First-principles data

Task: estimate the r²SCAN+rVV10 result for an unsupported slab model of β-Ga2O3(001) built from 6 cation layers of the C2/m crystal (indexed with a = 12.2 Å, b = 3.0 Å, c = 5.8 Å, (2×1) slab, each surface with 1 adsorbed NH3 per 37 Å²) (remark: not checked against measurements).
Answer: mean cation–NH bond distance for 3-fold coordinated NH at the surface 2.00 Å, average Bader charge on surface NH groups coordinated to 3 metal atoms -1.02 e, mean surface M–(μ_2-O) bond distance 1.89 Å, average Bader charge of surface O_2c -1.25 e, mean surface M–(μ_3-O) bond distance 1.86 Å and average Bader charge of surface O_3c -1.30 e

Task: estimate the r²SCAN+rVV10 result for a free-standing (100) film of 8 cation layers cut from tetragonal (P42/nmc) ZrO2 (indexed on a 3.6 × 3.6 × 5.2 Å cell, with 3 × (O replaced by NH) on each face per 37 Å² cell) (remark: not checked against measurements; it may have no barrier to the lower form; sensitive to the arrangement of H; only metastable).
Answer: average bond length d of NH with 3 cation neighbors on the higher-vacuum-level side 2.26 Å, mean q_Bader of NH bound to 3 cations (face with higher E_vac) -1.22 e, average bond length d of NH2 with 2 cation neighbors on the higher-vacuum-level side 2.39 Å, mean q_Bader of NH2 bound to 2 cations (face with higher E_vac) -0.68 e, average bond length of 3-fold coordinated O at the surface with the higher vacuum level 2.15 Å and average net Bader charge of O with 3 cation neighbors at the face with the higher E_vac -1.35 e

Task: estimate the r²SCAN+rVV10 result for an unsupported 12-cation-layer slab model of the (10-10) surface of α-Al2O3 (corundum, R-3c) (Miller indices referred to a 4.8 × 4.8 × 13.0 Å cell, NH substituted for O, 3 per 62 Å² surface cell on each side) (remark: not checked against measurements).
Answer: mean cation–NH bond distance for 3-fold coordinated NH at the surface 2.02 Å, average Bader charge on surface NH groups coordinated to 3 metal atoms -1.58 e, mean surface M–(μ_2-O) bond distance 1.76 Å, average Bader charge of surface O_2c -1.64 e, mean surface M–(μ_3-O) bond distance 1.86 Å and average Bader charge of surface O_3c -1.67 e